Simulation summary

Ta (110) on Ta2O5 (111) by r2SCAN+rVV10 -> interlayer distance at the interface 1.31 Å
Pt (001) on corundum-structured Al2O3 (01−12) by r2SCAN+rVV10 -> interlayer distance at the interface 2.05 Å